First-principles data

According to HSE, Hf0.5Zr0.5O2:Ni (6.25 cat%) in the monoclinic P21/c phase with compensating V_O on 3.12% of sites (fully relaxed, single Hf15Zr15Ni2O62 SQS) (remark: not checked against measurements) has a theoretical band gap (counting any defect levels) of 4.5 eV.

According to HSE06 on r2SCAN+rVV10 geometries, brookite TiO2 with 2 Ba for Ti and 2 O vacancies in 8 formula units (lowest arrangement found, stress-free, space group Pc) (remark: not checked against measurements; the brookite cell is probably only metastable; the brookite cell is partly reconstructed; the brookite cell's phonons weren't tested) has a theoretical band gap of 4.4 eV.

At the HSE level, aluminum and tantalum co-doped ZrO2, monoclinic P21/c polymorph, 3.12% and 3.12% of cation sites respectively (fully relaxed, single Zr30AlTaO64 SQS) (remark: not checked against measurements) shows a theoretical band gap (counting any defect levels) of 5.2 eV.

At the GGA-PBEsol level, polar o-Hf0.5Zr0.5O2 with 6.25% of the cations replaced by Ti ((001) film, ε_xx = ε_yy = -3%, single SQS cell (Hf15Zr15Ti2O64)) (remark: not checked against measurements) shows a theoretical band gap (counting any defect levels) of 3.0 eV.

According to HSE06 on r2SCAN+rVV10 geometries, B3-type Al0.75Sc0.25N with Gd at 16.7% cation-site occupancy (fully relaxed, single Al28Sc12Gd8N48 SQS) (remark: this method missed its lab check; 4f levels left out) has a theoretical band gap (counting any defect levels) of 3.6 eV.

At the HSE06 on r2SCAN+rVV10 geometries level, bulk tetragonal (P4mm) BaTiO3 (at -2% biaxial strain in its (001) plane) (remark: not checked against measurements) shows a theoretical band gap of 3.4 eV.

At the LDA level, HfO2 in the polar orthorhombic Pca2_1 structure with Sc replacing 6.25% of the cations and O vacancies on 1.56% (compensating) and 3.12% (uncompensated) of the O sites (fully relaxed, single Hf30Sc2O61 SQS) (remark: not checked against measurements) shows a theoretical band gap (counting any defect levels) of 1.2 eV.

At the r²SCAN level, germanium-doped tetragonal-phase Hf0.5Zr0.5O2 (P42/nmc), doping level 6.25% of cation sites (film constrained in plane to the (001) net of the polar phase, biaxially strained by 0%, own lowest-energy orientation, alloy modeled by one Hf15Zr15Ge2O64 SQS) (remark: not checked against measurements; the tetragonal cell is distorted, and is tetragonal only on average) shows a theoretical band gap (counting any defect levels) of 4.8 eV.

According to HSE06 on r2SCAN+rVV10 geometries, polar orthorhombic (Pca21) ZrO2 with Ba on 3.12% of the cation sites and compensating vacancies on 1.56% of the O sites (Zr31BaO63 SQS (one configuration), (001) film strained biaxially by +2%, collective polarization reversal, o-t-o path) (remark: the tetragonal structure is no minimum here, so the path may pass by others) has a theoretical band gap (at the transition state) of 5.2 eV.

According to GGA-PBEsol, polar orthorhombic (Pca21) HfO2 with Ca on 6.25% of the cation sites and compensating vacancies on 3.12% of the O sites (fully relaxed, single Hf30Ca2O62 SQS) (remark: not checked against measurements) has a theoretical band gap (counting any defect levels) of 3.6 eV.

According to GGA-PBEsol, V,N-codoped monoclinic Hf0.5Zr0.5O2 (P21/c) with V on 12.5% of cation sites and N on 6.25% of anion sites (fully relaxed, single Hf14Zr14V4O60N4 SQS) (remark: not checked against measurements) has a theoretical band gap (counting any defect levels) of 2.0 eV.

According to LDA, polar orthorhombic (Pca21) HfO2 with La on 6.25% of the cation sites and compensating vacancies on 1.56% of the O sites ((111) film at +1% biaxial strain, one quasi-random Hf30La2O63 cell) (remark: not checked against measurements) has a theoretical band gap (counting any defect levels) of 3.5 eV.